Computed values

TiAuIn2 (P4/mmm); HSEsol; density of states within about 0.4 eV of the Fermi energy 0.436 states/eV per atom
SrRu2GeAs (I4mm), point defect Sr_i^×, supercell size: 25 atoms, reference: pure elements; PET-OMAD-S (machine-learned potential); energy of formation 4.7 eV
HfTiNi2 (P21/m), (010) surface, 5.9 Å film; DFT-LDA; theoretical energy gap 0.0 eV
MoAl (Fd-3m), (001) surface plane, d_slab = 6.2 Å; HSE06 hybrid DFT; theoretical energy gap 0.0 eV
Ru2IrSi3 (P4/mmm), (101) surface plane, d_slab = 11.2 Å; HSE06 hybrid DFT (remark: doubtful: it includes the strain energy of another functional's geometry); surface energy σ 1.7 J m⁻²
rutile-type iridium dioxide, point defect Pt_Ir, site fraction 1/8; PET-MAD-S 1.6 (machine-learned potential); substitution energy E_sub 1.2 eV
V2W6CN7 (P3m1), point defect S_N (site 3 of 7), doped with 14.3% sulfur; r2SCAN meta-GGA; density of states within about 0.4 eV of the Fermi energy 0.427 states/eV per atom
Sr2MgIn2 (P4/mbm); r²SCAN+D3(BJ); E_form -0.4 eV per atom
KCdBiCl6 (P312), (11-20) surface plane, d_slab = 10.4 Å; DFT (PBEsol); theoretical energy gap 3.3 eV
Ba2MgAg3Zn4 (P-4m2); HSE06 hybrid DFT; density of states within about 0.4 eV of the Fermi energy 0.500 states/eV per atom
Zr6BiSb (Pm-3), point defect Al_Sb, site fraction 1/8; HSE06 hybrid DFT (remark: doubtful: the cells may differ in a second way, such as a distortion that only some of them made, so their differences needn't come from the stated change); density of states within about 0.4 eV of the Fermi energy 0.953 states/eV per atom
CoAl3 (P-1), point defect V_Al^× (site 5 of 7), 32-atom cell, Co-rich growth conditions; SCAN+rVV10 (remark: doubtful: it includes the strain energy of another functional's geometry); energy of formation 0.9 eV